DFT results

Calculations on the (010) surface of FePt3Ga (C2/c) (21.7 Å film) with DFT-HSE06 (remark: doubtful: it includes the strain energy of another functional's geometry) yield a specific surface energy of 1.91 J m-2.
With PET-MAD-S 1.6+D3(BJ) (machine-learned potential), we obtain for the (001) surface plane of Cu2HfSSe2 (C2/m) (13.3 Å film) a specific surface energy of 0.63 J m-2.
Calculations on the (100) surface of BaCuPS4 (I-4) (10.1 Å film) with PET-OMat-S (machine-learned potential) yield a specific surface energy of 0.14 J m-2.
Calculations on the (10-11) surface plane of CaMg6Zn6 (P6/mmm) (8.4 Å film) with DFT-HSE06 (remark: doubtful: it includes the strain energy of another functional's geometry) yield a specific surface energy of 0.83 J m-2.
Calculations on the (100) surface of SrAg2Bi2 (P4/nmm) (7.1 Å film) with MACE-MPA-0 (machine-learned potential) yield a specific surface energy of 0.43 J m-2.
With DFT-PBEsol, we obtain for the (100) surface plane of MoRh2Cu (I4/mmm) (5.8 Å film) a specific surface energy of 2.85 J m-2.
Calculations on the (010) surface plane of SrCuMnTe3 (P21/m) (4.1 Å film) with PBEsol+SOC (remark: doubtful: it includes the strain energy of another functional's geometry) yield a specific surface energy of 0.31 J m-2.
With HISS, we obtain for the (100) surface plane of Y4CuIn (P21/m) (10.4 Å film) (remark: doubtful: it includes the strain energy of another functional's geometry) a specific surface energy of 1.10 J m-2.